formula	system	functional	remark	result
thermal ALD of Rh on Rh(111) from [RhCl(CO)2]2, then HCOOH	doses: 10 Pa for 2 s then 100 Pa for 10 s, with 5 s purges	a mean-field microkinetic model on r2SCAN+rVV10//rev-vdW-DF2 (worse than guessing on published processes)	this model missed its lab check; the model has no sink for the precursor's carbon, so any that stays limits growth; the slab's lower magnetic state isn't used; self-limited growth	net number of Rh atoms deposited per unit area per cycle at 200 °C 4.3 atoms/nm²; net number of Rh atoms deposited per unit area per cycle at 300 °C 8.4 atoms/nm²
Mn substituting for Ni at the coincidence interface of NiAl(110) with O-terminated α-quartz SiO2(0001)	substituting for Ni 1.6 Å from the interface plane, one solute atom per 1.74 nm², matched at 15:8 surface cells, rotated by 30°, SiO2 strained by 2.9% and 0.8%	r²SCAN	not checked against measurements; an idealized interface, with no sites tried inside the SiO2; the partner has distorted	energy of the segregated solute minus that of the solute on a substitutional site in bulk NiAl -1.55 eV
O-loss channel forming IrO⁻ in DEA to gaseous IrO2	-	CCSD(T)//ωB97X-D3(BJ)	not checked against measurements; some of this molecule's thresholds have a large triples correction	minimum energy thermochemically required for the reaction at 0 K 3.54 eV
2H-WSe2	Ga(W) defect	r2SCAN+rVV10 with HSE06 band edges	this method missed its lab check	(0/-) defect level above the top of the valence band 0.58 eV; (0/-) defect level below the bottom of the conduction band 0.92 eV; (-/2-) defect level above the top of the valence band 1.07 eV; (-/2-) defect level below the bottom of the conduction band 0.43 eV